initially bare TiN(100), then modified (N replaced by O: 1.4 per nm²), recoil ejection of Ti from the surface, kick along the outward normal to the Ti atom, which has 4 Ti-N and 1 Ti-O bonds to the surface and lies 0.20 Å below the highest atom, 0.71 nm² cell at 0 K, one trajectory after a recoil of 8.854 eV / r2SCAN molecular dynamics / force on titanium directed back towards the surface at 106.56 fs 0.55 eV/Å / force on titanium directed back towards the surface at 137.43 fs 0.31 eV/Å
hexagonal GaN, Cd_{Ga}-Si_{Ga} complex, charge +1, spin 1/2, about C1 symmetry, nucleus: Ga with 4 N at 1.93 to 1.95 Å, 1.95 Å from the atom with the most spin, the lower in isotropic coupling's size of 2 such / r2SCAN on HSE06 geometries (remark: the isotropic part lacks core polarization; in a test radical the isotropic part was over 25% off the all-electron value) / isotropic hf interaction constant a of ⁶⁹Ga -72.9 MHz / ⁶⁹Ga anisotropic hyperfine parameter b (A∥ = a + 2b) 1.81 MHz
single Rh atom adsorbed on Mo(100) / transition-state theory on r2SCAN+rVV10 with PBEsol's prefactor (remark: this method missed its lab check on barriers; the slab's magnetism may be an artefact) / per-path rate constant for hopping in the lowest-barrier direction at 25 °C 0.00014 s⁻¹ / per-path rate constant for hopping in the lowest-barrier direction at 100 °C 0.26 s⁻¹ / per-path rate constant for hopping in the lowest-barrier direction at 250 °C 1300 s⁻¹ / per-path rate constant for hopping in the lowest-barrier direction at 400 °C 150000 s⁻¹
pristine AlN(10-10), C atom (in C2H6N; bonded to 3 H and N; one of 2 alike) of reacted Ta(NMe2)5 (split into C8H24N4Ta (on Al and N) and C2H6N (on Al)), adsorbed at an areal density of 0.59/nm² / r2SCAN on r2SCAN+rVV10 geometries (remark: other products may be lower) / ground-state partial charge on C from Bader analysis 0.31 e / Bader charge on C in the core-hole state, including the charge of the hole -0.77 e / screening electrons gained by the adsorbate with the core hole (Bader count, which overstates charge transfer) 0.16 / spread of initial-state C 1s binding-energy shifts over like sites (maximum minus minimum) 0.07 eV